Simulation summary

| Formula | Symmetry | Case | Functional | Remark | Result |
|---|---|---|---|---|---|
| the product complex of the gas-phase ligand exchange Pt(MeCp)(CH3)3 + SiH(CH3)3 → PtH(MeCp)(CH3)2 + Si(CH3)4 | - | singlet | r²SCAN-D4//ωB97X-D3(BJ) | not checked against measurements | enthalpy at 298 K relative to the separated reactants -71.2 kJ/mol |
| amorphous oxide with a metal composition of In:Ga:Zn = 3:2:1 | - | O atom (bonded to 2 In and 1 Ga; 3.17 Å from the defect) at an O vacancy (charge +2; the missing O was bonded to 3 In and 1 Ga; nearest metals In at 2.3 Å, In at 2.4 Å, Ga at 2.4 Å, In at 2.5 Å and Ga at 3.7 Å) | HSE06 on r²SCAN geometries | such values missed their lab check; a learned potential made the glass | quadrupole coupling C_Q of ¹⁷O 5.44 MHz |
| moly disilicide | I4/mmm, #139 | suspended (110)-oriented film, 2.94 nm in thickness,, 13 atomic planes, ordered array of 5.6 N adatoms per nm² on the upper surface | RPBE on rescaled r²SCAN geometries | not checked against measurements | adsorption energy per N atom (against ½ N2, negative if bound, without zero-point energy) -0.20 eV |
| bare m-ZrO2(-111) surface | - | ordered monolayer of the carboxylic acid C8H8O2 (R-COOH → RCOO* + H*, R = benzyl, H* on a surface anion), surface density 4.51 molecules per nm², 2 in each cell | rev-vdW-DF2 | this kind of calculation missed its lab check; such tilts were far too large | mean tilt of the tails from the surface normal 30.5 degrees |
| gallium sesquioxide | R-3c, #167 | corundum structure, uniaxial tension along [10-10], all other stress components relaxed | HSE06 on r²SCAN geometries | the same calculation in r2SCAN missed its lab check | ideal tensile strength (estimated at r2SCAN's peak strain) 16.1 GPa |
| amorphous InZnO_x (In/Zn = 5/1) | - | O atom (bonded to 3 In at 2.09 to 2.19 Å) (the lower in coupling of 2 such), defect-free quenched configuration #7 | r²SCAN | such values missed their lab check; a learned potential made the glass | quadrupole coupling C_Q of ¹⁷O -2.69 MHz; field-gradient asymmetry η 0.87 |
| C-N bond scission in adsorbed CN to give C* + N* on Ni/Si-terminated NiSi(111) | - | - | rev-vdW-DF2 | not checked against measurements; the surface itself rearranges | reaction energy (each species adsorbed separately) 0.04 eV |
| the reaction MoO2F2* → MoO2F* + F* on Mo(110) precovered with 10.7 O per nm² | - | 1.12 nm² cell | harmonic transition-state theory on RPBE//rev-vdW-DF2 | the layer rearranges into a higher form than its reference, and a lower one may exist; the layer has a lower arrangement that the search missed | log10 of the forward rate constant in s⁻¹ (200 °C) 8.8; log10 of the forward rate constant in s⁻¹ (300 °C) 9.4; log10 of the forward rate constant in s⁻¹ (400 °C) 9.8 |